Simulation summary

We ran RPBE on ordered Si₀.₅Ge₀.₅ in No. 194 and found that its atomic volume is 18.7 Å³/atom.
When ordered Hf₀.₅Zr₀.₅O₂ in No. 4 (+3.6% equibiaxial strain in (010)) is calculated with PBE0@PBE, the computed band gap is 6.55 eV.
When a sheet of PbSe is calculated with r2SCAN meta-GGA (remark: doubtful), the E_vac − E_VBM is 6.72 eV.
When Ni₄Pd₅Ta₂Ti in No. 139 is calculated with DFT (PBE), the maximum local spin moment is 0.000 μB.
We ran PET-OMAD-S (machine-learned potential) on ordered Hf₀.₅Zr₀.₅NbW in No. 51 and found that its formation energy from the elements is -0.03 eV/atom.
We ran rev-vdW-DF2 on PbSnSe₂ in No. 31 (lattice parameters set to SnPbS₂ values) and found that its mean NN distance is 2.800 Å and its avg. 1NN shell distance (Se site) is 2.950 Å.
When CdPb₂I₆ in No. 156 is calculated with PBE+D3(BJ), the atomic volume is 39.4 Å³/atom.
We ran DFT (PBE) on OsK₂Cl₅Br in No. 107 (-3% equibiaxial strain in (001)) and found that its net spin moment is 0.22 μB per atom.
We ran DFT (PBE) on ordered TaAs₀.₅P₀.₅ in No. 44 (+1% equibiaxial strain in (001)) and found that its N(E) within ~0.2 eV of EF is 0.143 states/eV per atom, its strain energy is 3.588 meV/atom and its mean in-plane stress (negative in compression) is 3.462 GPa.
We ran DFT-LDA on ordered Al₀.₅Ga₀.₅ in No. 123 (8 GPa) (remark: without LO-TO splitting) and found that its top zone-centre optical mode is 283 1/cm.
When InCo₂Sb in No. 225 (4 GPa) is calculated with PET-OMat-S (machine-learned potential), the atomic volume is 15.2 Å³/atom.
We ran DFT-LDA on Hf₂ScKO₆ in No. 38 (remark: doubtful: it includes the strain energy of another functional's geometry) and found that its formation energy from the elements is -3.63 eV/atom.
We ran HSEsol on Sr2RuFeO6 in P4/mmm and found that its maximum local spin moment is 3.624 μB.
When ordered SrZr₀.₅Ti₀.₅O₃ in No. 25 is calculated with DFT (PBEsol), the a-axis lattice constant is 4.008 Å, the cell parameter along the b axis is 7.945 Å, the unit cell dimension c is 4.122 Å, the density ρ is 5.191 g/cm3 and the mean NN distance is 2.073 Å.
When delta-MoN in P63mc is calculated with r2SCAN meta-GGA, the N(E) within ~0.4 eV of EF is 0.376 states/eV per atom.
We ran optB86b-vdW on Ni₃IrGeSi₃ in No. 6 and found that its N(E) within ~0.2 eV of EF is 0.276 states/eV per atom.
We ran DFT (PBE) on ordered Hf₀.₃₇₅Ti₀.₆₂₅Si in No. 6 and found that its minimum first-shell distance around Ti is 2.547 Å and its largest Ti–ligand distance in the first coordination shell is 2.817 Å.
When ordered Hf₀.₂Ti₀.₈N in No. 71 is calculated with MACE-MPA-0 (machine-learned potential), the atomic volume is 10.1 Å³/atom.
When SnVS₃Se in No. 156 (-1.2% uniaxial strain parallel to [11̄00]) is calculated with PBE+D3(BJ), the net spin moment is 0.18 μB per atom.
We ran HSE06 hybrid DFT on Al₃NPAs in No. 156 and found that its computed band gap is 0.00 eV.
When Ca2F3Cl in R3m (at 6 GPa) is calculated with DFT (PBE), the a-axis lattice constant is 3.794 Å, the unit cell dimension c is 22.77 Å, the density ρ is 3.029 g/cm3, the mean NN distance is 2.332 Å, the minimum first-shell distance around Ca is 2.226 Å and the largest Ca–ligand distance in the first coordination shell is 2.484 Å.
We ran DFT (PBE) on LuCdGe in P63mc and found that its N(E) within ~0.2 eV of EF is 0.363 states/eV per atom.
We ran DFT (PBE) on In3Al2BAs6 in Cm and found that its avg. 1NN shell distance (As site) is 2.416 Å.
We ran revPBE on ordered Pt₅TlAs₀.₅P₀.₅ in No. 47 (remark: doubtful: it includes the strain energy of another functional's geometry) and found that its formation energy from the elements is -0.08 eV/atom.